Calculated properties

DFT (r2SCAN) predicts that the Th-Al compound ThAl3 (space group No. 194) (elements: metals) has a ΔE for the lowest-energy site swap of two unlike atoms of 3.69 eV.

DFT (r2SCAN) predicts that RaBe2As2 (space group P-3m1) has a ΔE for the lowest-energy site swap of two unlike atoms of 1.33 eV.

DFT (r2SCAN) gives lakargiite (CaZrO3) a ΔE for the lowest-energy site swap of two unlike atoms of 1.96 eV.

DFT (r2SCAN) gives Sr29La2O32 (strontium lanthanum oxide) (space group No. 139) (elements: metals) a ΔE for the lowest-energy site swap of two unlike atoms of -0.17 eV.

DFT (r2SCAN) gives the Y-Cu-Al compound YCuAl (space group No. 189) (elements: metals) a ΔE for the lowest-energy site swap of two unlike atoms of 0.77 eV.

DFT (r2SCAN) gives the Rb-Mg-Bi compound RbMgBi (space group No. 129) (elements: metals) a ΔE for the lowest-energy site swap of two unlike atoms of 3.15 eV.

DFT (r2SCAN) gives ScGe2 (space group Cmcm) a ΔE for the lowest-energy site swap of two unlike atoms of 2.65 eV.

DFT (r2SCAN) gives TaFeGe (tantalum iron germanide) (space group No. 62) (elements: metals) a ΔE for the lowest-energy site swap of two unlike atoms of 1.54 eV.

DFT (r2SCAN) predicts that the Gd-Cu compound Gd3Cu5 (space group No. 63) (elements: metals) (remark: another defect is cheaper) has a ΔE for the lowest-energy site swap of two unlike atoms of 2.27 eV.

DFT (r2SCAN) predicts that the Nb-Be compound Nb2Be17 (space group No. 12) has a ΔE for the lowest-energy site swap of two unlike atoms of 2.25 eV.

DFT (r2SCAN) predicts that Ca2AuSb (space group Fm-3m) (elements: metals) has a ΔE for the lowest-energy site swap of two unlike atoms of 1.16 eV.

DFT (r2SCAN) gives Ti3Pt (space group Pm-3n) (elements: metals) a ΔE for the lowest-energy site swap of two unlike atoms of 1.61 eV.

DFT (r2SCAN) gives cubic Laves phase YCo2 (elements: metals) a ΔE for the lowest-energy site swap of two unlike atoms of 2.17 eV.

DFT (r2SCAN) gives LiSiB (space group F-43m) (elements: metals) a ΔE for the lowest-energy site swap of two unlike atoms of 2.48 eV.

hybrid DFT (HSE06) gives AgInS2 (silver indium sulfide) (space group No. 33) a ΔE for the lowest-energy site swap of two unlike atoms of 1.25 eV.

DFT (r2SCAN) predicts that the Ca-Pt compound Ca3Pt2 (space group No. 12) (remark: another defect is cheaper) has a ΔE for the lowest-energy site swap of two unlike atoms of 1.55 eV.

DFT (r2SCAN) predicts that Y6Al2N (yttrium aluminum nitride) (space group No. 225) has a ΔE for the lowest-energy site swap of two unlike atoms of 2.43 eV.

DFT (r2SCAN) gives Mn9Rh2Te9 (manganese rhodium telluride) (space group No. 147) (elements: metals) (remark: another defect is cheaper) a ΔE for the lowest-energy site swap of two unlike atoms of 0.98 eV.

DFT (r2SCAN) gives Mg4Nb2O9 (space group P-3c1) a ΔE for the lowest-energy site swap of two unlike atoms of 1.82 eV.

r2SCAN+rVV10 gives CaIr2B2 (calcium iridium boride) (space group No. 70) (elements: metals) a ΔE for the lowest-energy site swap of two unlike atoms of 3.64 eV.

DFT (r2SCAN) predicts that Na5SiP3 (space group P21/c) has a ΔE for the lowest-energy site swap of two unlike atoms of 2.30 eV.

DFT (r2SCAN) gives MoPt3 (space group C2/m) (elements: metals) a ΔE for the lowest-energy site swap of two unlike atoms of -0.09 eV.

DFT (r2SCAN) predicts that MnCo3Si4 (manganese cobalt silicide) (space group No. 146) has a ΔE for the lowest-energy site swap of two unlike atoms of 0.09 eV.

r2SCAN+rVV10 gives SrRuGe (space group P4/nmm) a ΔE for the lowest-energy site swap of two unlike atoms of 3.61 eV.

r2SCAN+rVV10 gives Cs2GaNbSe5 (cesium gallium niobium selenide) (space group No. 5) (elements: metals) a ΔE for the lowest-energy site swap of two unlike atoms of 1.65 eV.

DFT (r2SCAN) gives SrMg3Rh2 (space group P6/mmm) (elements: metals) a ΔE for the lowest-energy site swap of two unlike atoms of 0.44 eV.

DFT (r2SCAN) predicts that L10 CoPt (elements: metals) has a ΔE for the lowest-energy site swap of two unlike atoms of 0.51 eV.

DFT (r2SCAN) gives orthorhombic Ca2Sn (elements: metals) (remark: another defect is cheaper) a ΔE for the lowest-energy site swap of two unlike atoms of 4.40 eV.

DFT (r2SCAN) gives the Ni-Ir compound NiIr3 (space group No. 139) a ΔE for the lowest-energy site swap of two unlike atoms of -0.06 eV.

DFT (r2SCAN) gives KCuZrSe3 (potassium copper zirconium selenide) (space group No. 63) (elements: metals) a ΔE for the lowest-energy site swap of two unlike atoms of 2.03 eV.

r2SCAN+rVV10 gives InTe (space group R-3m) (elements: metals) a ΔE for the lowest-energy site swap of two unlike atoms of 3.00 eV.

DFT (r2SCAN) gives TiGe (titanium germanide) (space group No. 141) (elements: metals) a ΔE for the lowest-energy site swap of two unlike atoms of 3.78 eV.